At the HISS level, H_i in a-In-Mg-Zn-O (In:Mg:Zn = 3:1:2) (EF at the CBM, referenced to ½H₂) (remark: a learned potential made the glass; not checked against measurements; some of its traps are shallow in r2SCAN, and may ionise in a larger cell) shows a standard deviation of the defect formation energy across sites (q = -1) of 0.42 eV. At the HSE06 level, a Si dangling bond backed by two O and one Si near the SiO₂/Si(111) interface (1.4 Å into the amorphous SiO2 from interface 1, total charge 0, reaction: Si• + HCl → Si-Cl + H) (remark: one path at one site in one model; the released atom ends up bonded, not free; an end point may not be fully relaxed; more than one step, with one saddle converged; the path dips below its start; not checked against measurements) shows a barrier for the forward reaction of 0.24 eV.